Calculated properties

With PET-MAD-S 1.6 (machine-learned potential), we obtain for CaMg$_{5}$Cu$_{2}$ (space group Immm, #71) (remark: without LO-TO splitting) an ω$_{max}$(Γ) of 288 1/cm. Calculations on Sr$_{2}$Pd$_{4}$GeBi$_{3}$ (space group P$\bar{4}$m2, #115) with r²SCAN yield a lattice parameter a of 4.728 Å and a c of 10.81 Å. With r²SCAN+SOC, we obtain for a neutral Sc-on-Al antisite (next to 6 Al and 8 Sc) in Sc$_{4}$IrAl$_{3}$ (space group Pmmm, #47) (supercell size: 32 atoms) an electronic DOS in a window of about ±0.4 eV centered on the Fermi energy of 0.535 states/eV per atom. With r²SCAN, we obtain for In$_{5}$GaSb$_{6}$ (space group C2, #5) a minimum interatomic distance of 2.677 Å. With HSE, we obtain for a neutral Rh monovacancy (14-fold site) in Ru$_{2}$Rh$_{3}$CoAl$_{6}$ (space group I4/mmm, #139) (supercell size: 24 atoms) an electronic DOS in a window of about ±0.4 eV centered on the Fermi energy of 0.167 states/eV per atom. Calculations on the Ti$_{4}$Fe(100) surface (space group I4/m, #87) (7.1 Å thin film) with r²SCAN yield a work function Φ of 3.5 eV. Calculations on substitutional Si on the Al site (site 2 of 3) in MnAl$_{6}$ (space group Cmcm, #63) (Si doping level: 8.33%) with DFT-LDA yield an electronic DOS in a window of about ±0.4 eV centered on the Fermi energy of 0.349 states/eV per atom. Calculations on a neutral Cd-on-Zn antisite (site 2 of 2) in CdSnZn$_{2}$O$_{4}$ (space group Pm, #6) (supercell size: 32 atoms, reference: pure elements) with r²SCAN+D3(BJ)-ATM (remark: doubtful: a label or description may not fit the structure that was computed) yield an energy of formation of 1.0 eV. Calculations on Sb$_{6}$S$_{3}$Se$_{2}$Te$_{4}$ (space group Cm, #8) with PET-OMAD-S+D3(BJ) (machine-learned potential) yield a lowest ω$_{opt}$(Γ) (< 0 if imaginary) of 45.39 1/cm. With GGA-PBEsol, we obtain for VO2 (space group Pbca) a heat of formation of -2.4 eV/atom. In the lab, VO2 (monoclinic, P21/c) shows a formation enthalpy of -718 kJ/mol, or -2.48 eV/atom (298 K). With r²SCAN, we obtain for FePd$_{2}$Ni$_{5}$ (space group Pbam, #55) a lattice parameter a of 5.122 Å, a unit cell dimension b of 10.27 Å and a c of 3.625 Å. Calculations on the neutral Ar interstitial in BaH$_{2}$O$_{7}$Br$_{2}$ (space group C2/c, #15) (supercell size: 24 atoms) with HSE yield a calculated largest energy gap near the Fermi level of 6.038 eV and a calculated energy gap between occupied and unoccupied states of 6.038 eV. With GGA-PBEsol, we obtain for Co8Ga7Ni (space group Cmmm) (middle pair) an electronic DOS in a window of about ±0.4 eV centered on the Fermi energy of 0.773 states/eV per atom. Calculations on the TaZn$_{3}$(0001) surface (space group P6$_{3}$/mmc, #194) (20.0 Å thin film) with DFT-LDA (remark: doubtful) yield an electronic DOS in a window of about ±0.2 eV centered on the Fermi energy of 0.540 states/eV per atom. With rVV10, we obtain for a nanosheet of NaH$_{3}$O$_{2}$ (space group Pbca, #61) (1L) an EA of 1.6 eV. With SCAN+rVV10, we obtain for La3Bi2S (space group P-3m1) an electronic DOS in a window of about ±0.2 eV centered on the Fermi energy of 0.378 states/eV per atom.